Simulation summary

La2AgCu (P4/mmm) was studied in mBEEF, where its electronic density of states near the Fermi level (within about 0.2 eV) equals 0.819 states/eV per atom and its average Fermi velocity equals 4.625 10⁵ m/s.